Calculated properties

| Formula | Symmetry | Theory | Remark | Formation energy from the elements [eV atom⁻¹] |
|---|---|---|---|---|
| Ni₈RhV₂ | C2/m | HSE06 | doubtful: it includes the strain energy of another functional's geometry | -0.04 |
| TiAg2Pt | P4/mmm | r²SCAN-L | doubtful: it includes the strain energy of another functional's geometry | -0.13 |
| Cd₅PRu₆ | Immm | r2SCAN | - | 0.20 |
| Ir₅MoRuTi | Pmm2 | mBEEF | doubtful: it includes the strain energy of another functional's geometry | -0.53 |
| IrSb₂ | Fm-3m | PET-MAD-S 1.6 (machine-learned potential) | - | -0.12 |
| Sn3Pb4SeTe6 | C2/m | PBEsol | - | -0.35 |
| Cd₃Hg₂S₈Zn₃ | P3m1 | PET-MAD-S 1.6+D3(BJ) (machine-learned potential) | - | -0.75 |
| MnCu3 | Pm-3m | revTPSS | not the ground state | 0.12 |
| Co₂Fe₃Pd | P-3m1 | MACE-MPA-0 (machine-learned potential) | - | 0.03 |
| HgS₂Se₂Zn₃ | Pmm2 | PBEsol | - | -0.59 |
| Pd₃Pt₃Y₂ | Pmmm | PBEsol | - | -0.93 |
| WCu | Pmma | HSE06 | - | 0.48 |
| La5As4Sb | I4/mmm | PET-OMat-S (machine-learned potential) | - | -1.48 |
| In₂O₆Sr₃ | I4/mmm | LAK | doubtful: it includes the strain energy of another functional's geometry | -2.52 |
| CsF₆RbSn | P312 | LDA | doubtful: it includes the strain energy of another functional's geometry | -2.89 |
| C₆H₈Al₂O₄ | P-1 | rVV10 | - | -0.85 |
| Cu2CdSnS4 | Pmm2 | HSE06 | doubtful: it includes the strain energy of another functional's geometry | -0.46 |
| GdKTe₂ | R-3m | HSE06 | doubtful: it includes the strain energy of another functional's geometry | -1.59 |
| Zr3V3Ir2 | Pmm2 | LDA | doubtful: it includes the strain energy of another functional's geometry | -0.31 |
| GeSn₃ | Pmmn | rev-vdW-DF2 | doubtful: it includes the strain energy of another functional's geometry | 0.03 |
| Cr4Zn2CO | P-3m1 | LDA | not the ground state; doubtful: it includes the strain energy of another functional's geometry | -0.32 |
| Nb₃Sn₂ | P4/mbm | PBEsol | - | 0.00 |
| Al₂WZn | I4/mmm | vdW-DF-cx | - | -0.11 |
| C₂₀H₁₃Br₂As | P-1 | r²SCAN+D3(BJ) | - | 0.01 |
| NaPbMnH6 | F-43m | AM05 | - | 0.10 |
| InCu3Se2 | C2/m | LDA | doubtful: it includes the strain energy of another functional's geometry | -0.10 |
| CN₂Nb₂Ta | P-3m1 | MACE-MPA-0 (machine-learned potential) | - | -0.85 |
| VPd5Te | P4/mmm | MACE-MPA-0 (machine-learned potential) | - | -0.25 |
| SiTiV | P4/nmm | mBEEF | - | -0.66 |
| Ru7Co | Fm-3m | RPA@PBEsol | doubtful: it includes the strain energy of another functional's geometry | 0.14 |
| S₅Se₂TeZn₈ | P3m1 | PET-OMAD-S (machine-learned potential) | - | -0.70 |
| B19 IrMo | Pmma | PBEsol | - | -0.35 |